{"compound": "O-covered Mo(110) (0.50 ML, threefold sites, 2×1)", "system": "surface O atom (bonded to 3 Mo, and to Mo of the adsorbate; 0.1 Å above the adsorbate-free surface's top heavy atom; one of 2 alike) beside reacted MoCl5 (split into Cl4Mo (on Mo and O) and Cl (on Mo)), 0.89 nm⁻² coverage", "method": "RPBE ΔSCF on r²SCAN+rVV10 geometries", "remark": "its lab check passed, but had no case like this; other products may be lower", "binding energy of the O 1s photoemission line (zero at the Fermi level, calibrated using one measured line) [eV]": 530.67}
{"compound": "Si(100)-(2×1) with one OH and one H coadsorbed on each dimer in a non-alternating arrangement along the row", "system": "O atom (in O3Ru; bonded to Ru, and to Si of the surface; accepting an H bond from O) of reacted RuO4 (split into O2Ru (on Si) and 2 × O (on Si)), 0.85 nm⁻² coverage", "method": "r²SCAN ΔSCF on r²SCAN+rVV10 geometries", "remark": "its lab check passed, but had no case like this; other products may be lower; less sure, as electrons probably drifted into a level that the hole pulls down", "O 1s core ionization energy (relative to the vacuum level of the surface with no adsorbate, calibrated using one experimental peak) [eV]": 534.41}
{"compound": "α-Al2O3 (0001) (hydroxylated, bridging OH: 15.3 nm⁻²)", "system": "surface O atom (bonded to 2 H and 2 Al; donating an H bond to Cl, donating an H bond to O; level with the adsorbate-free surface's top heavy atom) beside intact adsorbed Si2Cl6, 0.73 nm⁻² coverage", "method": "r²SCAN ΔSCF on r²SCAN+rVV10 geometries", "remark": "its lab check passed, but had no case like this; partly dissociated, with a bond stretched by over 18%; a bond of the surface opens", "O 1s core ionization energy (relative to the vacuum level of the surface with no adsorbate, calibrated using one experimental peak) [eV]": 537.65, "XPS chemical shift of O 1s from the substrate component [eV]": 3.41, "initial-state component of the O 1s binding energy shift with respect to the substrate line [eV]": 2.70, "relaxation contribution to the O 1s chemical shift with respect to the substrate peak [eV]": 0.71}
{"compound": "dried amorphous SiO2, with strained, exposed Si and 1.4 free OH per nm²", "system": "surface O atom (bonded to H and Si; donating an H bond to O; 2.5 Å below the adsorbate-free surface's top heavy atom) beside reacted EtCOOH (split into C3H5O2 (on Si) and H (on O)), coverage 0.69 per nm²", "method": "HSE06 ΔSCF on r²SCAN+rVV10 geometries", "remark": "its lab check passed, but had no case like this; one small patch, and a learned potential made the glass; the surface is metastable, as it has a lower form; other products may be lower", "O 1s core ionization energy (relative to the vacuum level of the surface with no adsorbate, calibrated using one experimental peak) [eV]": 537.81, "XPS chemical shift of O 1s from the substrate component [eV]": -0.35}
{"compound": "amorphous HfO2 with 6.7 F per nm²", "system": "surface O atom (bonded to Hf, and to Mo of the adsorbate; 2.2 Å below the adsorbate-free surface's top heavy atom) beside reacted MoO2Cl2 (split into ClMoO2 (on Hf and O) and Cl (on Hf)), coverage 0.84 per nm²", "method": "PBEsol ΔSCF on r²SCAN+rVV10 geometries", "remark": "its lab check passed, but had no case like this; one small patch, and a learned potential made the glass; the surface is metastable, as it has a lower form; other products may be lower", "O 1s core ionization energy (relative to the vacuum level of the surface with no adsorbate, calibrated using one experimental peak) [eV]": 537.22, "XPS chemical shift of O 1s from the substrate component [eV]": 1.44}
{"compound": "clean Ru(0001)", "system": "O atom (bonded to 3 Ru of the surface; one of 2 alike) of reacted RuO4 (split into O2Ru (on Ru) and 2 × O (on Ru)), 0.99 nm⁻² coverage", "method": "PBEsol ΔSCF on r²SCAN+rVV10 geometries", "remark": "its lab check passed, but had no case like this; other products may be lower", "binding energy of the O 1s photoemission line (zero at the Fermi level, calibrated using one measured line) [eV]": 530.55}
{"compound": "a-InGaZnO4 with OH coverage of 6.9 nm⁻²", "system": "surface O atom (bonded to H and Zn, and to Si of the adsorbate; donating an H bond to O; 0.1 Å above the adsorbate-free surface's top heavy atom) beside reacted SiH2I2 (split into SiH2 (on O), I (on Zn) and I (on In)), 0.86 nm⁻² coverage", "method": "PBEsol ΔSCF on r²SCAN+rVV10 geometries", "remark": "its lab check passed, but had no case like this; one small patch, and a learned potential made the glass; the surface is metastable, as it has a lower form; other products may be lower", "O 1s core ionization energy (relative to the vacuum level of the surface with no adsorbate, calibrated using one experimental peak) [eV]": 536.76, "XPS chemical shift of O 1s from the substrate component [eV]": 2.11}
{"compound": "bare Ir(111)", "system": "O atom (bonded to Mo) of intact adsorbed MoO2Cl2, coverage 0.98 per nm²", "method": "RPBE ΔSCF on r²SCAN+rVV10 geometries", "remark": "its lab check passed, but had no case like this; partly dissociated, with a bond stretched by over 18%; at best metastable, as a reacted form is lower", "binding energy of the O 1s photoemission line (zero at the Fermi level, calibrated using one measured line) [eV]": 529.54}
{"compound": "bare RuAl(110)", "system": "O atom (in C5MoO5; bonded to C and Mo) of reacted Mo(CO)6 (split into C5MoO5 (on Al and Ru) and CO (on Al and Ru)), coverage 1.00 per nm²", "method": "PBEsol ΔSCF on r²SCAN+rVV10 geometries", "remark": "its lab check passed, but had no case like this; other products may be lower", "binding energy of the O 1s photoemission line (zero at the Fermi level, calibrated using one measured line) [eV]": 531.14}
{"compound": "bare (110) face of NiAl", "system": "O atom (bonded to 2 Al and Ni of the surface; one of 2 alike) of reacted O2 (split into 2 × O (on Al and Ni)), 1.08 nm⁻² coverage", "method": "RPBE ΔSCF on r²SCAN+rVV10 geometries", "remark": "its lab check passed, but had no case like this; other products may be lower", "binding energy of the O 1s photoemission line (zero at the Fermi level, calibrated using one measured line) [eV]": 529.75}
{"compound": "hydroxylated wurtzite ZnO(0001), with 5.6 bridging OH per nm²", "system": "surface O atom (bonded to 2 H and Zn; donating 2 H bonds to O; 0.6 Å above the adsorbate-free surface's top heavy atom) beside reacted SiMe3Cl (split into C3H9Si (on O) and Cl (on Zn)), coverage 0.92 per nm²", "method": "HSE06 ΔSCF on r²SCAN+rVV10 geometries", "remark": "its lab check passed, but had no case like this; the slab has an unscreened polarization field; the slab's own field lowers the top's lines by roughly 0.2 eV against the substrate's; other products may be lower", "O 1s core ionization energy (relative to the vacuum level of the surface with no adsorbate, calibrated using one experimental peak) [eV]": 535.51, "XPS chemical shift of O 1s from the substrate component [eV]": 2.39}
{"compound": "monoclinic HfO2(010) sandwiched between TiN(001) electrodes", "system": "added O atom (bonded to 2 Hf at 2.02 to 2.10 Å and 1 Ti at 2.07 Å; 2.1 Å into the monoclinic HfO2(010) from the electrode's outer plane) at interstitial O (2.1 Å into the monoclinic HfO2(010) from the electrode's outer plane) in a stack", "method": "LAK ΔSCF on r²SCAN geometries", "remark": "atoms' shifts narrowly missed their lab check; one small model of the interface; the stack has a lower, rebuilt form; includes a wider rearrangement of the stack; atoms move off their sites; the oxide's binding energies are probably too high", "oxygen 1s photoelectron binding energy Eb below the Fermi level, calibrated to one experimental reference line [eV]": 530.61}
{"compound": "gaseous tris(tert-butoxy)(hydroxy)silane (Si(OH)(OtBu)3)", "system": "O atom (bonded to C and Si; one of 3 alike), isolated molecule", "method": "PBEsol ΔSCF on r²SCAN+rVV10 geometries", "vacuum-referenced O 1s core-level binding energy calibrated against one experimental peak [eV]": 537.24, "O 1s chemical shift referenced to the oxygen atom bonded to 2 H in the free H2O molecule [eV]": -2.66}
{"compound": "bare monoclinic ZrO2(-111)", "system": "surface O atom (bonded to 3 Zr, and to Si of the adsorbate; 0.2 Å below the adsorbate-free surface's top heavy atom) beside reacted Si2Cl6 (split into Cl4Si2 (on O and Zr) and 2 × Cl (on Zr)), coverage 0.75 per nm²", "method": "r²SCAN ΔSCF on r²SCAN+rVV10 geometries", "remark": "its lab check passed, but had no case like this; other products may be lower", "O 1s core ionization energy (relative to the vacuum level of the surface with no adsorbate, calibrated using one experimental peak) [eV]": 537.06, "XPS chemical shift of O 1s from the substrate component [eV]": 1.92, "initial-state component of the O 1s binding energy shift with respect to the substrate line [eV]": 1.32, "relaxation contribution to the O 1s chemical shift with respect to the substrate peak [eV]": 0.60}
{"compound": "orthorhombic Hf0.5Zr0.5O2 between W(001) electrodes with 6.0 more O per nm²", "system": "added O atom (bonded to 4 W at 1.95 to 2.12 Å; in the electrode's outer plane that the polarization points away from) at interstitial O (in the electrode's outer plane that the polarization points away from) in a stack", "method": "PBEsol ΔSCF on r²SCAN geometries", "remark": "atoms' shifts narrowly missed their lab check; one small model of the interface; the stack has a lower, rebuilt form; the oxide's binding energies are probably too high", "oxygen 1s photoelectron binding energy Eb below the Fermi level, calibrated to one experimental reference line [eV]": 532.36}